Simulation summary

crystal; symmetry; functional; result; expt.
Li2ZnSiSe4; Pc; HSEsol; V/N 22 Å3/atom; -
moganite (SiO2); C2/c; r²SCAN; B0 26 GPa; SiO2 (amorphous, fused silica): bulk modulus = 37 GPa (approximate value)